Simulation summary

1. NaSr₃SbO₆ (R-3c), 121Sb Mössbauer effect: DFT (r2SCAN) isomer shift against InSb (Sb) 7.71 mm/s, quadrupole coupling (Sb) 0.08 mm/s, field gradient Vzz (Sb) -0.174 ×10²¹ V/m², field gradient's asymmetry (Sb) 0.00
2. CaRhO3 (P21/m): DFT (r2SCAN) log moment slope with log volume 0.04, hydrostatic bulk modulus 156 GPa
3. La₁₂Ni₅Bi (Immm): DFT (r2SCAN) plasma frequency 1.97 eV, rms Fermi velocity 2.16 ×10⁵ m/s, resistivity times mean free path 29.4 ×10⁻¹⁶ Ω m², lowest plasma frequency 1.80 eV, highest plasma frequency 2.07 eV, resistivity times mean free path along best axis 25.9 ×10⁻¹⁶ Ω m²
4. ScRuZn (I4mm): DFT (r2SCAN) wavelength (dip in reflectance) 510 nm, reflectance (dip in reflectance) 41 %
5. Mg₂PtZn₆ (P-3m1): DFT (r2SCAN) mean Bader basin volume (Mg) 6.6 Å³, mean Bader basin volume (Pt) 30.1 Å³, mean Bader basin volume (Zn) 17.0 Å³
6. Pr3Tl (Pm-3m): DFT (r2SCAN) formation energy -0.29 eV/atom
7. Zn₂Ga₄Sn (C2/m), 119Sn Mössbauer effect: DFT (r2SCAN) isomer shift against CaSnO3 or SnO2 (Sn) 3.05 mm/s, quadrupole splitting (Sn) 0.34 mm/s, field gradient Vzz (Sn) -3.67 ×10²¹ V/m², field gradient's asymmetry (Sn) 0.90
8. Tl6CdCl8 (Fm-3m): r2SCAN+rVV10 nearest neighbours (Cd–Cl) 2.66 Å, nearest neighbours (Tl–Cl) 3.15 Å